{"compound": "bixbyite diindium trioxide", "system": "pair made of a substitutional Al impurity at the In site and a substitutional Si impurity at the In site, charge +1, on the In site with 6 O at 2.18 Å and the In site with 6 O at 2.13 to 2.23 Å, atom: O with 1 Si at 1.69 Å and 2 In at 2.36 to 2.47 Å, 1.7 Å from the defect", "method": "HSE06 ΔSCF on r²SCAN geometries", "remark": "such values missed their lab check", "O 1s BE shift vs. pristine crystal [eV]": 0.75}
{"compound": "low-cristobalite SiO₂(101) (single-silanol coverage: 4.9 nm⁻²)", "system": "band of the Si-O stretch of OH bonded to Hf and Si (mixed with the motion of the slab's own bonds; one mode per cell) at the reacting site after the step O-HfCl3* + NH3 → O-HfCl2(NH2)* + HCl (earlier: HfCl4 binds at O-H and loses Cl as HCl), 1.6 nm² cell", "method": "r²SCAN+rVV10", "remark": "not checked against measurements; the product may have lower forms", "absolute IR intensity A per cell (E-field perpendicular to the surface) [km/mol]": 57}
{"compound": "Si3Ge (P-4m2) with As on 12.5% of the Ge sites (1.5×10²¹ cm⁻³)", "system": "ordered alloy, periodic array of neutral dopants, at the undoped r2SCAN lattice, site symmetry -42m", "method": "DFT (r2SCAN)", "remark": "not checked against measurements", "avg. NN bond length at the As atom [Å]": 2.431, "magnitude of the As off-centring from the lattice site [Å]": 0.00, "mean nearest-neighbour distance at the substitution site in the pristine host [Å]": 2.396}
{"compound": "bare Ru(0001)", "system": "reaction [C5H9O2]* + Ru(tmm)(CO)3 → [C5H9O2]Ru(tmm)(CO)2* + CO (Ru(tmm)(CO)3 = tricarbonyl(trimethylenemethane)ruthenium) at a full inhibitor layer of pivalic acid (bound by tBuCOOH → C5H9O2* + ½ H2; 3.8 per nm²), 1.57 nm² cell, gas at 10 Pa", "method": "transition-state theory on optB88-vdW//r²SCAN+rVV10", "remark": "not checked against measurements; from a constrained structure, not a true saddle; the final products' energy is unknown; with estimated vibrations", "base-10 logarithm of the per-site net rate in s⁻¹ at 150 °C, assuming no competing reactions": -34.9, "base-10 logarithm of the per-site net rate in s⁻¹ at 250 °C, assuming no competing reactions": -28.5, "base-10 logarithm of the per-site net rate in s⁻¹ at 350 °C, assuming no competing reactions": -24.1}
{"compound": "bulk ZnO (P63mc) in which iodine occupies 2.78% of the oxygen positions (impurity density 1.2×10²¹ cm⁻³)", "system": "periodic array of neutral dopants, at the undoped r2SCAN lattice, no spin-orbit coupling", "method": "DFT (r2SCAN)", "remark": "not checked against measurements", "free electrons per dopant": 1}
{"compound": "amorphous In-Ga-Zn-O (In:Ga:Zn = 5:1:6)", "system": "In atom (bonded to 5 O; 2.74 Å from the defect) at an O vacancy holding one H (charge +1; as H on metal; the missing O was bonded to 1 In, 1 Ga and 1 Zn; nearest metals Zn at 1.8 Å, Ga at 2.0 Å, In at 2.7 Å, Zn at 3.3 Å and Zn at 3.4 Å)", "method": "HSE06 on r²SCAN geometries", "remark": "such values missed their lab check, which had only other elements; a learned potential made the glass", "nuclear quadrupole interaction constant C_Q(¹¹⁵In) [MHz]": 258}
{"compound": "gas-phase dissociative electron attachment e⁻ + Ga(EtCp)Me2 → GaMe2 + EtCp⁻", "method": "ωB97M-V//ωB97X-D3(BJ)", "remark": "not checked against measurements", "thermochemical onset at 0 K [eV]": 1.22}
{"compound": "wurtzite gallium mononitride", "space_group": "P6₃mc", "system": "pair made of a substitutional Sc impurity at the Ga site and a vacant Ga site, net spin 1 μB at charge -2 and 0 μB at charge -3", "method": "HISS", "ΔQ (-2/-3) [amu^½ Å]": 1.70, "maximum atomic displacement between charge states -2 and -3 [Å]": 0.11}
{"compound": "hydrogen-passivated silicon (110) surface outside the reaction site", "system": "reaction BCl3(g) → BCl2* + Cl* (dissociative adsorption) at two top atoms that surface each other across a trough (bare Si and bare Si), 1.25 nm² cell", "method": "HSE06-D3(BJ)//r²SCAN+rVV10", "remark": "not checked against measurements", "reaction energy relative to the separated reactants [eV]": -2.46}
{"compound": "2H-aluminium nitride", "system": "substitutional P impurity at the Al site, charge +1, spin 1/2, about Cs symmetry, nucleus: Al with 4 N at 1.87 to 1.98 Å, 2.86 Å from the atom with the most spin, mean of 2 alike", "method": "DD-PBE0 on HSE06 geometries", "remark": "this charge is never the stable one", "quadrupole coupling constant CQ(²⁷Al) [MHz]": 4.99, "site spin magnetisation (Voronoi-cell integration) [electrons]": 0.049}
{"compound": "the gas-phase dissociative ionization e⁻ + Ga(MeCp) → Ga + MeCp⁺ + 2 e⁻", "method": "PBE0-D3(BJ)//ωB97X-D3(BJ)", "remark": "not checked against measurements; a ground state's spin is unsure", "thermochemical onset at 0 K [eV]": 11.38}
{"compound": "wz-AlN:Ca,Hf with 16.7% Ca and 16.7% Hf as percentages of all cation sites", "system": "(0001) film at -1% biaxial strain, one quasi-random Al32Ca8Hf8N48 cell", "method": "r²SCAN+rVV10", "ρ [g cm⁻³]": 4.740, "effective polar phonon frequency (⊥ c) [cm-1]": 572, "effective polar phonon frequency along c [cm-1]": 485}